[DFT-HSE06] LaNi2Ga [R-3m], (11-20) surface, 12.4 Å film (remark: doubtful: it includes the strain energy of another functional's geometry): surface energy σ = 1.33 J m-2
[DFT-r2SCAN] ordered CaAuAs0.5Sb0.5(11-20) surface [P3m1, trigonal], 4.5 Å thick film: valence band maximum below the vacuum level = 3.81 eV
[DFT-PBEsol] PtCo3Al4 [Im-3m, cubic]: electronic density of states near the Fermi level (within about 0.4 eV) = 0.487 states/eV per atom, spin polarisation in the vicinity of the Fermi level = 21.65 %, maximum site-projected spin moment = 0.447 μB
[DFT-r2SCAN] Ga2Te5 [I4/m, tetragonal], point defect Ru_{Ga}, 1/8 substitution: lattice parameter a = 8.086 Å, c-axis length = 6.958 Å, average bond length at the dopant site (4 nearest neighbors) = 2.564 Å, volume change per atom = -0.975 %
[MACE-MPA-0 (machine-learned potential)] Zr3GaN [Cmcm, orthorhombic]: volume = 17.0 A^3/atom
[DFT-r2SCAN] Sr2SeBr2 [R-3m], sheet, 1 layer: conduction band minimum below the vacuum level = 3.04 eV
[optB88-vdW] TaMoReSe6 [Cm, monoclinic], two-dimensional (2D) nanosheet, 2L: valence band maximum below the vacuum level = 5.14 eV
[DFT-r2SCAN] CuB2C8N8, point defect P_{N} (site 1 of 3) in a sheet, 1/8 substitution: energy of substitution = 1.17 eV
[DFT-r2SCAN] Mg3Au12In [P4/mmm, tetragonal], point defect V_{Au}^{×} (site 5 of 5), calculated in a cell of 32 atoms: average outward relaxation of the first-neighbor shell around the defect = -0.052 Å, largest host-atom relaxation distance = 0.136 Å
[PET-OMat-S (machine-learned potential)] rhombohedral BaBiO3 [R-3], Sn substituting for Bi (site 1 of 2), 1 in 6: energy of substitution = -1.58 eV
[DFT-r2SCAN] ZrHgS2(11-20) surface [R-3m, rhombohedral], 5.4 Å thick film: theoretical minimum direct band gap = 0.533 eV
[HSEsol] Mg2CdZn2S5 [I-4m2], (100) surface, 5.9 Å film (remark: doubtful: it includes the strain energy of another functional's geometry): surface energy σ = 0.60 J m-2
[r2SCAN+SOC] Mo3Ru [Pm-3n, cubic], point defect Ag_{Ru}, 1/8 substitution: electronic density of states near the Fermi level (within about 0.4 eV) = 1.012 states/eV per atom
[DFT-r2SCAN] Ti2Au2C(11-20) surface [R-3m, rhombohedral], 10.6 Å thick film: electronic density of states near the Fermi level (within about 0.2 eV) = 0.610 states/eV per atom
[PET-MAD-S 1.6 (machine-learned potential)] Zn7Al [I4/mmm, tetragonal]: frequency of the lowest Γ-point optical mode (negative values denote imaginary frequencies) = 67.55 cm^-1
[PBEsol+SOC] Fe2Co2Al [R-3m, rhombohedral]: electronic density of states near the Fermi level (within about 0.2 eV) = 0.558 states/eV per atom, maximum site-projected spin moment = 2.394 μB, largest absolute orbital contribution to an atom's magnetic moment = 0.052 μB
[BEEF-vdW] Sr2Pd3AgBi4 [P-4m2, tetragonal], point defect V_{Pd}^{×} (5-fold site), calculated in a cell of 30 atoms: electronic density of states near the Fermi level (within about 0.4 eV) = 0.473 states/eV per atom
[DFT-r2SCAN] Hf6Sn2Ge(10-10) surface [P-62m, hexagonal], 13.1 Å thick film: mean nearest-neighbour distance = 2.813 Å, slab thickness d between the centres of the outermost atoms = 11.28 Å, min. internuclear distance = 2.684 Å
[DFT-PBEsol] Mg2Pb3S4Se [R-3m, rhombohedral] (remark: without LO-TO splitting): ω_max(Γ) = 310 cm^-1
[DFT-r2SCAN] Zr2NbCN2 [P-3m1, trigonal]: enthalpy of formation = -1.40 eV atom⁻¹
[PET-OMat-S (machine-learned potential)] Rh3Cu4 [I4/mmm, tetragonal]: enthalpy of formation = 0.05 eV atom⁻¹
[r2SCAN+D3(BJ)] ordered Hf0.5Ti0.5Br2.5I0.5 [Cm, monoclinic]: theoretical density = 4.857 g/cm3, mean nearest-neighbour distance = 2.654 Å, mean bond length at the Ti site for 7-fold coordination = 2.764 Å, mean bond length at the Hf site for 7-fold coordination = 2.739 Å
[TM] Pd2Te3 [P-3m1, trigonal], point defect Te_{i}^{×}, 30-atom cell, Te-rich growth conditions (remark: doubtful: it includes the strain energy of another functional's geometry): ΔEf = 1.01 eV
[r2SCAN+SOC] La2AuGa7 [P-4m2, tetragonal], point defect Ag_{Au}, 1/4 substitution: electronic density of states near the Fermi level (within about 0.4 eV) = 0.273 states/eV per atom